Calculated properties

## monoclinic Na₃Ga(HPO₄)(PO₄)(OH) (C2/m)
DFT-r2SCAN results
elastic constant (C11): 117 GPa
elastic constant (C12): 40.4 GPa
elastic constant (C13): 49.3 GPa
elastic constant (C22): 129 GPa
elastic constant (C23): 40.9 GPa
elastic constant (C33): 83.8 GPa

## BaAgCoF6 (P1)
r2SCAN+U results
elastic constant (C24): -2.9 GPa
elastic constant (C25): 4.4 GPa
elastic constant (C26): 1.1 GPa
elastic constant (C34): -3.5 GPa
elastic constant (C35): -2.9 GPa
elastic constant (C36): -1.1 GPa

## tetragonal Zr₂TiGa (P4/mmm)
DFT-r2SCAN results
elastic constant (C11): 140 GPa
elastic constant (C12): 69.4 GPa
elastic constant (C13): 88.1 GPa
elastic constant (C33): 154 GPa
elastic constant (C44): 72.2 GPa
elastic constant (C66): 45.7 GPa

## triclinic RbCON₄H (P1̄)
DFT-r2SCAN results
elastic constant (C44): 3.3 GPa
elastic constant (C55): 3.8 GPa
elastic constant (C66): 13.5 GPa
elastic constant (C14): -1.4 GPa
elastic constant (C15): -1.9 GPa
elastic constant (C16): 1.9 GPa

## monoclinic AgScS₂ (C2/m)
DFT-r2SCAN results
elastic constant (C11): 136 GPa
elastic constant (C12): 54.4 GPa
elastic constant (C13): 50.9 GPa
elastic constant (C22): 119 GPa
elastic constant (C23): 44.5 GPa
elastic constant (C33): 102 GPa

## AuS (C2/m)
r2SCAN+rVV10 results
elastic constant (C44): 5.2 GPa
elastic constant (C55): 6.0 GPa
elastic constant (C66): 35.5 GPa
elastic constant (C15): 1.0 GPa
elastic constant (C25): 1.2 GPa
elastic constant (C35): -1.2 GPa

## orthorhombic CaV₂O₄ (Fddd)
r2SCAN+U results
elastic constant (C44): 66.8 GPa
elastic constant (C55): 61.8 GPa
elastic constant (C66): 93.1 GPa

## orthorhombic Zr₆Co₅Ru (Cmmm)
DFT-r2SCAN results
elastic constant (C44): 64.9 GPa
elastic constant (C55): 64.9 GPa
elastic constant (C66): 73.8 GPa

## orthorhombic Ag₂BiInS₄ (Pmn2₁)
r2SCAN+rVV10 results
elastic constant (C44): 4.4 GPa
elastic constant (C55): 11.1 GPa
elastic constant (C66): 13.6 GPa

## MnCo2Al4 (R-3m)
DFT-r2SCAN results
elastic constant (C11): 284 GPa
elastic constant (C12): 102 GPa
elastic constant (C13): 62.7 GPa
elastic constant (C33): 282 GPa
elastic constant (C44): 82.1 GPa
elastic constant (C14): -9.0 GPa

## Ruddlesden-Popper K₃Zn₂F₇
DFT-r2SCAN results
elastic constant (C11): 113 GPa
elastic constant (C12): 36.7 GPa
elastic constant (C13): 40.3 GPa
elastic constant (C33): 107 GPa
elastic constant (C44): 21.7 GPa
elastic constant (C66): 29.9 GPa

## orthorhombic NbCoNiRu (Pmmm)
DFT-r2SCAN results
elastic constant (C11): 298 GPa
elastic constant (C12): 206 GPa
elastic constant (C13): 151 GPa
elastic constant (C22): 358 GPa
elastic constant (C23): 182 GPa
elastic constant (C33): 321 GPa

## tetragonal Ta₄Nb₃W (P4/mmm)
DFT-r2SCAN results
elastic constant (C11): 287 GPa
elastic constant (C12): 166 GPa
elastic constant (C13): 158 GPa
elastic constant (C33): 283 GPa
elastic constant (C44): 50.2 GPa
elastic constant (C66): 40.2 GPa

## tetragonal MnPt₁₂Sn₃ (P4/mmm)
DFT-r2SCAN results
elastic constant (C11): 301 GPa
elastic constant (C12): 182 GPa
elastic constant (C13): 184 GPa
elastic constant (C33): 295 GPa
elastic constant (C44): 80.5 GPa
elastic constant (C66): 83.1 GPa

## cubic WZn₆ (Fm3̄m)
DFT-r2SCAN results
elastic constant (C11): 163 GPa
elastic constant (C12): 91.9 GPa
elastic constant (C44): 81.3 GPa

## SrCuZnGe2 (I-4m2)
DFT-r2SCAN results
elastic constant (C11): 144 GPa
elastic constant (C12): 30.4 GPa
elastic constant (C13): 43.1 GPa
elastic constant (C33): 134 GPa
elastic constant (C44): 53.4 GPa
elastic constant (C66): 36.9 GPa

## orthorhombic PtGeTe (Pca2₁)
DFT-r2SCAN results
elastic constant (C44): 58.1 GPa
elastic constant (C55): 64.7 GPa
elastic constant (C66): 58.7 GPa

## Ni(UO2)2(PO4)2·12H2O (P-1)
r2SCAN+U+rVV10 results
elastic constant (C11): 81.5 GPa
elastic constant (C12): 2.8 GPa
elastic constant (C13): 18.5 GPa
elastic constant (C22): 82.9 GPa
elastic constant (C23): 15.3 GPa
elastic constant (C33): 57.4 GPa

## monoclinic Cu₂Sb₂S₅ (C2/m)
r2SCAN+rVV10 results
elastic constant (C44): 28.7 GPa
elastic constant (C55): 10.3 GPa
elastic constant (C66): 7.0 GPa
elastic constant (C15): 0.6 GPa
elastic constant (C25): -2.7 GPa
elastic constant (C35): -9.1 GPa

## PuPO4 (P21/c)
DFT-r2SCAN results
elastic constant (C11): 263 GPa
elastic constant (C12): 70.3 GPa
elastic constant (C13): 75.9 GPa
elastic constant (C22): 205 GPa
elastic constant (C23): 67.0 GPa
elastic constant (C33): 203 GPa

## rhombohedral NiHfF₆ (R3̄)
r2SCAN+U results
elastic constant (C11): 44.4 GPa
elastic constant (C12): -23.5 GPa
elastic constant (C13): 15.3 GPa
elastic constant (C33): 76.4 GPa
elastic constant (C44): 40.8 GPa
elastic constant (C14): -19.6 GPa

## SrHf(PO4)2 (P-3)
DFT-r2SCAN results
elastic constant (C11): 77.9 GPa
elastic constant (C12): -12.1 GPa
elastic constant (C13): 41.2 GPa
elastic constant (C33): 91.7 GPa
elastic constant (C44): 48.4 GPa
elastic constant (C14): 15.2 GPa

## SrSc2Te4 (Cmcm)
r2SCAN+rVV10 results
elastic constant (C11): 91.1 GPa
elastic constant (C12): 34.0 GPa
elastic constant (C13): 29.6 GPa
elastic constant (C22): 73.6 GPa
elastic constant (C23): 37.4 GPa
elastic constant (C33): 78.4 GPa

## triclinic C₆H₁₂FeN₈O₈ (P1̄)
r2SCAN+rVV10 results
elastic constant (C24): 1.0 GPa
elastic constant (C25): 4.0 GPa
elastic constant (C26): -29.4 GPa
elastic constant (C34): 6.2 GPa
elastic constant (C35): 12.5 GPa
elastic constant (C36): 4.1 GPa